Simulation summary

crystal  symmetry  method  result  experimental value
rock-salt BaTe  Fm-3m  DFT-r2SCAN  lattice constant a 7.064 Å  a = 7.001 Å (NaCl type, 298 K)
RbMoRuAs2  I-4m2  DFT-PBEsol  computed band gap 0.00 eV  -